Simulation summary

transition-state theory on rev-vdW-DF2//r²SCAN+rVV10 predicts that (cyclopentadienyl)tris(dimethylamido)hafnium adsorbed on a full inhibitor layer of HCOOH (bound by HCOOH + OH* → CHO2* + H2O; 6.7 per nm²) on a-HfO2 (6.7 OH/nm²) (10 Pa gas pressure, 1.19 nm² cell) (remark: not checked against measurements; one patch of a glass that a learned potential made; with estimated vibrations) has a log10 of the equilibrium fractional coverage by the intact molecule at 250 °C, ignoring reactions of -7.6.